Calculated properties

magnesium metagermanate (MgGeO<sub>3</sub>) (#99) (external pressure of 1 GPa) was studied in PBE+D3(BJ), where its relative volume change equals -0.929 %.